First-principles data

A surface Zr atom (bonded to 6 O, and to S of the adsorbate; 1.7 Å below the adsorbate-free surface's top heavy atom) beside reacted EtSH (split into C2H5S (on Zr) and H (on O)) on monoclinic ZrO₂(1̄11) hydroxylated to 4.5 bridged OH groups/nm² (adsorption density 0.75 nm⁻²) was studied in HSE06 ΔSCF on r2SCAN+rVV10 geometries (remark: its lab check passed, but had no case like this; other products may be lower; less sure for a transition metal in a compound), where its ΔBE(Zr 3d5/2) vs. the substrate peak equals -0.22 eV. Within PBE0-D3(BJ)/SMD//B3LYP-D4 with no outer waters, the aqueous equilibrium [Co(NH3)5(H2O)]³⁺ + NH3 ⇌ [Co(NH3)6]³⁺ + H2O (remark: the same calculation in ωB97M-V/SMD missed its lab check; the method's mean absolute error on like measurements is 8.8 log units) is found to have a lg K for complex formation at 25 °C of 9.0. Within r2SCAN on r2SCAN+rVV10 geometries, reacted SOCl2 (split into ClOS (on Hf and O) and Cl (on Hf)) on hydroxylated monoclinic HfO₂ (1̄11) facet with 2.3 terminal OH and 2.3 μ-OH groups per nm² (adsorption density 0.76 nm⁻²) (remark: other products may be lower) is found to have an adsorbate-induced vacuum level shift relative to the adsorbate-free surface of 0.17 eV. A C atom (in CH3; bonded to 3 H, and to O of the surface) of reacted CH2 (turned into CH3 (with H from the slab, on O)) on a-Al₂O₃ with OH coverage of 7.2 nm⁻² (adsorption density 0.90 nm⁻²) was studied in r2SCAN ΔSCF on r2SCAN+rVV10 geometries (remark: not checked against measurements; one small patch, and a learned potential made the glass; the surface is metastable, as it has a lower form; other products may be lower), where its C 1s binding energy shift relative to C bonded to 4 H in gas-phase CH₄ equals 0.87 eV, its initial-state contribution to the C 1s core-level shift relative to C bonded to 4 H in gas-phase CH₄ equals 2.10 eV and its electronic relaxation part of the carbon 1s XPS shift, referenced to C attached to 4 H in CH₄ vapour equals -1.23 eV.